Calculated properties

a-Si3N4 with 4.3 NH2/nm² and 4.3 NH/nm², reaction Ru(tmm)(CO)3 → Ru(tmm)(CO)2* + CO (Ru(tmm)(CO)3 = tricarbonyl(trimethylenemethane)ruthenium) at a full inhibitor layer of acetic acid (bound by AcOH + NH2* → C2H3O2* + NH3; 4.3 per nm²), less one molecule per cell,, cell footprint 1.16 nm² | rev-vdW-DF2//r²SCAN+rVV10 (remark: not checked against measurements; its edge-sharing tetrahedra may be unusually reactive; one patch of a glass that a learned potential made; the slab has a lower form) | E_TS relative to the separated reactants 1.19 eV | activation barrier relative to the adsorbed state 1.73 eV | ΔE_TS, inhibited minus uninhibited surface, each at its best site 0.21 eV | adsorbed-product state energy with respect to the isolated reactants 0.75 eV | E(separated products) − E(separated reactants) 0.91 eV
Al-terminated C15 Al2La(111) with a flat, clean surface, cut with its top layer 1.76 Å above the next (La) layer, primitive surface cell | PBEsol + Boltzmann transport (remark: the same calculation in r2SCAN missed its lab check on pure metals) | fraction of drift momentum lost in surface scattering, 1 - p (0 if specular) 0.959 | one surface's contribution to (ρ − ρ_0)d in a thick film 28.52 μΩ cm nm | diffuse scattering fraction 1 - p before relaxation (0 for specular scattering) 0.972 | thickness-normalized surface resistivity contribution, Δρ·t per surface, thick film, hypothetical perfectly diffuse surface 29.75 μΩ cm nm
β-phase ZrF4(-111), reaction Zr* + F* + CH4(g) → Zr(CH3)* + HF(g) at a top Zr atom (originally bonded to 6 F), simulation cell with a 1.80 nm² cross-section parallel to the surface | ωB97M-V//r²SCAN+rVV10 (remark: not checked against measurements) | ΔE_rxn for the ligand-uptake step 2.45 eV
the gas-phase reaction Ni(acac)2 + H2 → NiH(acac) + Hacac, acac: acetylacetonato | r²SCAN-D4//PBE0-D3(BJ) (remark: not checked against measurements; a ground state's spin is unsure; the program warned about an electronic state) | 298 K reaction enthalpy 182.8 kJ mol⁻¹
gas-phase reaction Al(CH3)3 + SiCl(OSiH3)3 → Al(CH3)2Cl + Si(CH3)(OSiH3)3, second reactant: a molecular model of a chloride; surface modeled: silica | PBE0-D3(BJ)//ωB97X-D3(BJ) (remark: not checked against measurements) | ΔH_r(T = 298 K) -83.0 kJ mol⁻¹
amorphous InGaO_x (In/Ga = 2/1), O atom (neighbours Ga at 1.83 Å (which has 4 O), In at 2.12 Å (6 O), In at 2.18 Å (6 O)), quenched, defect-free, sample ID 1 | r²SCAN ΔSCF (remark: not checked against measurements; a learned potential made the glass) | O 1s XPS binding energy shift vs. the mean over O atoms in the defect-free film -0.30 eV
CH3O* adlayer on hexagonal MoSi2(10-11) (Si termination), 1.07 nm² of surface per periodic cell | RPBE//rev-vdW-DF2 (remark: not checked against measurements; the surface itself rearranges) | average formation energy per adsorbate at a coverage of 5.6 nm⁻², relative to gas-phase CH4, H2O and H2 0.76 eV | average formation energy per adsorbate at a coverage of 6.6 nm⁻², relative to gas-phase CH4, H2O and H2 0.87 eV | average formation energy per adsorbate at a coverage of 8.4 nm⁻², relative to gas-phase CH4, H2O and H2 0.97 eV
alpha-beryllia, Li at an interstitial site, q = +1, defect density 1×10²⁰ cm⁻³, without phonon-carrier scattering, orientational average | HSE06 (partly with r²SCAN force constants) + T-matrix and Boltzmann transport (remark: the same calculation in r2SCAN missed its lab check on dopants that give free carriers; the defect's scattering is probably a little low) | reduction in lattice thermal conductivity at 300 K 33 % | excess thermal resistivity at 300 K 1.3 m K/kW
amorphous In-Ga-Zn-O (In:Ga:Zn = 10:1:1), Zn atom (neighbours O at 1.96, 2.04, 2.07, 2.07 and 2.39 Å; nearest metal In at 2.97 Å; 2.18 Å from the defect) at interstitial H (charge +1; as a hydroxyl; nearest metals Zn at 2.2 Å, In at 2.5 Å, In at 2.6 Å, In at 2.7 Å and In at 2.9 Å) | HSE06 ΔSCF on r²SCAN geometries (remark: not checked against measurements; a learned potential made the glass; without the cell's charged background, about 0.2 eV higher per unit of positive charge) | Zn 2p XPS binding energy shift vs. the mean over Zn atoms in the defect-free film 0.14 eV
aqueous cleavage of the Ga-O bond of [Ga(H2O)5-OH2]³⁺ by water, water ligand exchange in neat water with 3 additional explicit waters | ωB97M-V/C-PCM//B3LYP-D4 (remark: this method missed its lab check; continuum solvation is poor at so high a charge) | ΔG of the reactant complex vs. separated reactants (25 °C) -71.5 kJ mol⁻¹ | free energy barrier to Ga–O bond breaking measured from the isolated reactants at 25 °C -4.4 kJ mol⁻¹ | product-complex free energy at 25 °C, referenced to the free reactants -63.9 kJ mol⁻¹
Si4O5N2/Si(001), O atom (bonded to 2 Si at 1.64 to 1.67 Å with an angle of 119°; 0.3 Å from the defect's centre; 1.3 Å into the amorphous Si4O5N2 from the interface) at an N vacancy (charge +1; 1.0 Å into the amorphous Si4O5N2 from the interface) in a stack | r²SCAN ΔSCF on HSE06 geometries (remark: atoms' shifts narrowly missed their lab check; one small model of the interface; atoms move off their sites) | O 1s BE shift (reference: mean peak position inside the amorphous Si4O5N2, defect absent) 0.08 eV
the gas-phase dissociative electron attachment e⁻ + AlMe2(SiMe3) → AlMe(SiMe3)⁻ + CH3 | ωB97M-V//ωB97X-D3(BJ) (remark: not checked against measurements) | thermodynamic threshold (T = 0 K) 2.37 eV
fluorinated m-ZrO2(-111) with 18.0 F/nm², reaction Zr* + 4 F* + 2 SiCl4(g) → Zr vacancy + ZrF2Cl2(g) + 2 SiFCl3(g) at a top Zr atom (originally bonded to already come out onto the surface, 6.4 Å from its site, and has 6 F), reconstructed surface, 1.33 nm² cell | ωB97M-V//r²SCAN+rVV10 (remark: r2SCAN+rVV10 missed its lab check on which materials etch; the surface has many rebuilt forms, and lower ones may exist; the surface is metastable, as it has a lower form) | overall reaction energy per atom removed 1.93 eV
monoclinic ZrO2 (space group P21/c), Sb on Zr's site, charge 0, spin 1/2, about C1 symmetry, nucleus: O with 1 Sb at 2.04 Å and 2 Zr at 2.09 to 2.17 Å, 2.04 Å from the atom with the most spin | HSE06 (remark: this charge is never the stable one) | isotropic part of the ¹⁷O hyperfine tensor -66.7 MHz | electron–nuclear dipolar coupling constant T for ¹⁷O (A∥ = A_iso + 2T) -14.7 MHz | C_Q(¹⁷O) -4.61 MHz | η_Q 0.26 | integrated spin magnetization in the atom's Voronoi volume 0.090 electrons | integrated s spin density inside the atomic PAW sphere 0.008 electrons
GaN(10-10) with each surface Ga terminated by one F and each surface N by one H, etch step *NH + HCl(g) → Cl (on 1 Ga) + *NH-H (HCl splitting its H-Cl bond), computational cell spanning 0.99 nm² in the surface plane | r²SCAN+rVV10 | dipole change Δμ per cell along the outward surface normal (adsorbed-product state minus starting surface) -0.09 e Å
4H-SiC (space group P6₃mc) in which N replaces 6.25% of the C atoms (3.0×10²¹ cm⁻³), neutral dopants periodically arranged on quasi-cubic sites (4 Si neighbors, symmetry 3m), undoped lattice constants from r2SCAN, SOC omitted | TASK on r²SCAN geometries (remark: not checked against measurements; another form is close in energy, and other methods may prefer it) | shift of the valence band maximum on doping, referenced to the host atomic cores -0.089 eV | band-unfolding weight of the VBM state 92 % | atom-projected weight of N at the valence band edge E_V 0.9 %
Ti(C2H4)F3* on Al-terminated Al3Ti(110) | RPBE//rev-vdW-DF2 (remark: the same calculation in rev-vdW-DF2 missed its lab check) | formation energy taking Ti(s), CH4(g), HF(g) and H2(g) as the reference states -3.03 eV
LiAg2Al (space group Fm-3m), r2SCAN-optimized geometry | PBEsol + Boltzmann transport with a constant mean free path (remark: not checked against measurements) | [ρ(B) − ρ(0)]/ρ(0) (orbital, B ⊥ J, mean of three axes, Bλ = 100 T nm) 0.53 % | [ρ(B) − ρ(0)]/ρ(0) (orbital, B ⊥ J, mean of three axes, Bλ = 1000 T nm) 19 % | longitudinal orbital magnetoresistance Δρ/ρ at Bℓ = 100 T nm, averaged over three axes 0.21 % | longitudinal orbital magnetoresistance Δρ/ρ at Bℓ = 1000 T nm, averaged over three axes 8.1 %
amorphous In-Ga-Zn oxide (In:Ga:Zn = 4:1:1), In atom (bonded to 6 O; 3.93 Å from the defect) at interstitial H (charge +1; as a hydroxyl; nearest metals Ga at 2.4 Å, In at 2.7 Å, In at 2.7 Å, Ga at 2.9 Å and Ga at 3.1 Å) | HSE06 on r²SCAN geometries (remark: such values missed their lab check, which had only other elements; a learned potential made the glass; the sign means little, as η is near 1) | C_Q(¹¹⁵In) 154 MHz
amorphous In-Ga-Zn oxide (In:Ga:Zn = 1:4:1), nearest metal to an H on metal at an O vacancy holding one H (charge +1) | LAK ΔSCF on r²SCAN geometries (remark: not checked against measurements; a learned potential made the glass) | 1σ spread of the Ga 2p core-level binding-energy shift over 5 sites where that atom is Ga 0.41 eV
the reaction C2H5* → CH3CH* + H* on Ir(211) | rev-vdW-DF2 | breaking C-H bond distance at the TS 1.54 Å | modulus of the imaginary harmonic frequency of the transition structure on a rigid slab 730 cm⁻¹ | net charge on the adsorbate at the saddle point (Bader partitioning) -0.11 e | ZPE correction to E_a,fwd -0.09 eV
Al (aluminium) (space group Fm-3m), O_i migration, rate-limiting transition state for 3D diffusion, O adjacent to 4 Al | r2SCAN | q_Bader(O) -1.86 e | Bader atomic volume of oxygen 12.8 Å^3
substitutional O at the Cl site in a freestanding β-ZrNCl monolayer | r²SCAN+rVV10 (remark: such values missed their lab check) | trap level E_t − E_v (2+/1+) -0.44 eV | trap depth E_c − E_t (2+/1+) 2.63 eV | absolute (+2/+1) transition level (vacuum level = 0) -7.39 eV | trap level E_t − E_v (1+/1-) 0.31 eV | trap depth E_c − E_t (1+/1-) 1.88 eV | absolute (+1/-1) transition level (vacuum level = 0) -6.64 eV
alpha-quartz silicon dioxide, Mg substitutional on Si complexed with a C substitutional on O, charge 0, spin 1, about C1 symmetry, nucleus: O with 1 C at 1.35 Å, 1 Si at 1.69 Å and 1 Mg at 2.13 Å, 1.35 Å from the atom with the most spin | DD-PBE0 on HSE06 geometries (remark: the ground state is unsure) | isotropic part of the ¹⁷O hyperfine tensor -10.4 MHz | electron–nuclear dipolar coupling constant T for ¹⁷O (A∥ = A_iso + 2T) 8.08 MHz | C_Q(¹⁷O) -8.86 MHz | integrated spin magnetization in the atom's Voronoi volume 0.167 electrons
P21/c monoclinic ZrO2 with cation-site Ta (3.12%) and anion-site N (1.56%), fully relaxed Zr31TaO63N supercell, one special quasi-random structure | r2SCAN (remark: not checked against measurements) | E − E_Pca2_1 -53.2 meV per formula unit
gas-phase reaction Al(NEtMe)3 + NH3 → Al(NH2)(NEtMe)2 + HNEtMe | r²SCAN-D4//PBE0-D3(BJ) (remark: not checked against measurements) | 298 K reaction enthalpy -6.2 kJ mol⁻¹
amorphous Al2O3 surface with an OH density of 7.2 nm⁻², reaction [C6H5N]H* + MoO2Cl2 → [C6H5N]MoO2Cl* + HCl at a full inhibitor layer of aniline (bound by aniline + OH* → C6H6N* + H2O; 4.5 per nm²), less one molecule per cell,, cell footprint 1.11 nm² | optB88-vdW//r²SCAN+rVV10 (remark: not checked against measurements; one patch of a glass that a learned potential made; the slab has a lower form) | E_TS relative to the separated reactants 0.07 eV | activation barrier relative to the adsorbed state 0.74 eV | adsorbed-product state energy with respect to the isolated reactants -0.35 eV | E(separated products) − E(separated reactants) -0.14 eV
gas-phase dissociation Hf(OMe)4(PH3) → Hf(OMe)4 + PH3 | ωB97M-V//ωB97X-D3(BJ) (remark: not checked against measurements) | D_0 0.08 eV
W2C (tungsten semicarbide) (space group P-31m), vacancy-mediated migration of Mo, on the W sublattice, in a pair with one W vacancy | r2SCAN | QTAIM (Bader) net atomic charge of Mo at the saddle point 0.77 e | Mo magnetic moment at the saddle point 0.0 μB | defect relaxation volume in the saddle-point configuration -3.4 Å^3 | d_min(Mo-C) at the TS 2.08 Å | d_min(Mo-W) at the TS 2.59 Å
gaseous PtCl3, name: platinum trichloride | CCSD(T)//ωB97X-D3(BJ) (remark: not checked against measurements) | vertical ionization energy 10.31 eV | adiabatic IP 9.86 eV | VEA 4.07 eV | adiabatic EA 4.24 eV | vertical electron detachment energy of the anion 4.35 eV
gas-phase reaction Mg(OiPr)2 → Mg(OiPr) + OiPr | r²SCAN-D4//PBE0-D3(BJ) (remark: not checked against measurements) | bond dissociation energy at 298 K (as an enthalpy) 370.1 kJ mol⁻¹
Si–C bond cleavage by aqueous HF2⁻ in the low-k organosilicate cluster model Si(OSiH3)(OH)2-CH3, associative attack at 1 molar etchant, with 3 more water molecules included explicitly | r²SCAN-D4/SMD//B3LYP-D4 (remark: this method missed its lab check) | ΔG of the reactant complex vs. separated reactants (25 °C) 5.6 kJ mol⁻¹ | Gibbs free energy of the first transition state (Si-F bond formation and H transfer) relative to the separated reactants at 25 °C 95.6 kJ mol⁻¹ | Gibbs free energy change for forming the intermediate adduct from the separated reactants at 25 °C 43.9 kJ mol⁻¹ | Gibbs free energy change ΔG on going from the separated reactants to the second TS (Si–C scission and hydrogen transfer) at 25 °C 140.3 kJ mol⁻¹ | product-complex free energy at 25 °C, referenced to the free reactants -96.9 kJ mol⁻¹